Simulation summary

r²SCAN with spin–orbit coupling run on triclinic TlC3H2Se [P-1, No. 2] finished: intrinsic carrier concentration at 900 K = 2.2e+16 cm⁻³
r²SCAN with spin–orbit coupling run on monoclinic lanthanum phosphide (LaP5) [P21/m, No. 11] (remark: The undoped crystal's own electrons and holes change the coefficient by 10 μV/K or more up to 10¹⁸ per cm³ at 300 K, up to 10¹⁹ at 600 K and up to 10²⁰ at 900 K, and the second set's often at heavier doping and lower temperature too. Those values, of which some even have their sign reversed, hang on the gap, and on giving electrons and holes the same relaxation time. r2SCAN usually makes a gap too narrow. HSE06 gives these bands a gap of 0.61 eV) finished: intrinsic carrier concentration at room temperature = 8.3e+16 cm⁻³, intrinsic carrier concentration at 600 K = 5e+18 cm⁻³, intrinsic carrier concentration at 900 K = 2.6e+19 cm⁻³
r²SCAN with spin–orbit coupling run on MgAgAs-type PdErSb (remark: The undoped crystal's own electrons and holes change the coefficient by 10 μV/K or more up to 10¹⁸ per cm³ at 300 K, up to 10¹⁹ at 600 K and up to 10²⁰ at 900 K, and the second set's often at heavier doping and lower temperature too. Those values hang on the gap, and on giving electrons and holes the same relaxation time. In the DFT code and without spin-orbit coupling, HSE06 gives these bands a gap of 0.43 eV) finished: intrinsic carrier concentration at room temperature = 3.9e+17 cm⁻³, intrinsic carrier concentration at 600 K = 8.1e+18 cm⁻³, intrinsic carrier concentration at 900 K = 2.9e+19 cm⁻³
r²SCAN with spin–orbit coupling run on monoclinic strontium yttrium silver sulfide (SrYAgS3) [C2/m, No. 12] finished: intrinsic carrier concentration at 600 K = 6.1e+14 cm⁻³, intrinsic carrier concentration at 900 K = 4.9e+16 cm⁻³
r²SCAN with spin–orbit coupling run on Cu2MgSiTe4 [I-42m] (remark: The undoped crystal's own electrons and holes change the coefficient by 10 μV/K or more up to 10¹⁸ per cm³ at 900 K, and the second set's often at heavier doping and lower temperature too. Those values hang on the gap, and on giving electrons and holes the same relaxation time. r2SCAN usually makes a gap too narrow. HSE06 gives these bands a gap of 1.37 eV) finished: intrinsic carrier concentration at 600 K = 9.4e+15 cm⁻³, intrinsic carrier concentration at 900 K = 3.8e+17 cm⁻³
HSE06 with spin–orbit coupling run on orthorhombic barium aluminum germanide (BaAl2Ge2) [Pnma, No. 62] finished: intrinsic carrier concentration at room temperature = 3.8e+19 cm⁻³, intrinsic carrier concentration at 600 K = 6.4e+19 cm⁻³, intrinsic carrier concentration at 900 K = 1e+20 cm⁻³
r²SCAN with spin–orbit coupling run on tetragonal ZnP2 finished: intrinsic carrier concentration at 900 K = 9.6e+15 cm⁻³
r²SCAN with spin–orbit coupling run on rhombohedral bismuth zinc palladium oxide (Bi2ZnPdO6) [R3, No. 146] (remark: The undoped crystal's own electrons and holes change the coefficient by 10 μV/K or more up to 10¹⁸ per cm³ at 600 K and up to 10¹⁹ at 900 K, and the second set's often at heavier doping and lower temperature too. Those values, of which some even have their sign reversed, hang on the gap, and on giving electrons and holes the same relaxation time. r2SCAN usually makes a gap too narrow. HSE06 gives these bands a gap of 1.74 eV) finished: intrinsic carrier concentration at 600 K = 6.3e+16 cm⁻³, intrinsic carrier concentration at 900 K = 2.3e+18 cm⁻³
HSE06 with spin–orbit coupling run on hexagonal CaGa2 intermetallic [P63/mmc, No. 194] finished: intrinsic carrier concentration at room temperature = 3.6e+20 cm⁻³, intrinsic carrier concentration at 600 K = 3.7e+20 cm⁻³, intrinsic carrier concentration at 900 K = 4.1e+20 cm⁻³
HSE06 with spin–orbit coupling run on orthorhombic NbSr2O3N [Cmcm, No. 63] finished: intrinsic carrier concentration at 900 K = 7.8e+15 cm⁻³
r²SCAN with spin–orbit coupling run on hexagonal cadmium sulfide (CdS) [P63mc, No. 186] finished: intrinsic carrier concentration at 900 K = 2.1e+15 cm⁻³
HSE06 with spin–orbit coupling run on skutterudite CoAs3 finished: intrinsic carrier concentration at 600 K = 2e+17 cm⁻³, intrinsic carrier concentration at 900 K = 2.5e+18 cm⁻³
r²SCAN with spin–orbit coupling run on monoclinic AuNbP2O8 [C2/m, No. 12] (remark: The undoped crystal's own electrons and holes change the coefficient by 10 μV/K or more up to 10¹⁹ per cm³ at 900 K, and the second set's often at heavier doping and lower temperature too. Those values hang on the gap, and on giving electrons and holes the same relaxation time. r2SCAN usually makes a gap too narrow. HSE06 gives these bands a gap of 2.25 eV; The holes are so heavy that they may hop rather than move in bands, which the calculation assumes) finished: intrinsic carrier concentration at 900 K = 2.1e+17 cm⁻³
r²SCAN with spin–orbit coupling run on tetragonal ScCu2YO2Se2 [P4mm, No. 99] (remark: The undoped crystal's own electrons and holes change the coefficient by 10 μV/K or more up to 10¹⁸ per cm³ at 900 K, and the second set's often at heavier doping and lower temperature too. Those values hang on the gap, and on giving electrons and holes the same relaxation time. r2SCAN usually makes a gap too narrow. HSE06 gives these bands a gap of 2.10 eV) finished: intrinsic carrier concentration at 600 K = 5.2e+14 cm⁻³, intrinsic carrier concentration at 900 K = 7.9e+16 cm⁻³
r²SCAN with spin–orbit coupling run on tetragonal strontium calcium telluride (Sr4CaTe5) [I4/mmm, No. 139] finished: intrinsic carrier concentration at 900 K = 9.8e+14 cm⁻³
HSE06 with spin–orbit coupling run on low-temperature covellite (CuS) finished: intrinsic carrier concentration at room temperature = 6.9e+21 cm⁻³, intrinsic carrier concentration at 600 K = 6.9e+21 cm⁻³, intrinsic carrier concentration at 900 K = 6.9e+21 cm⁻³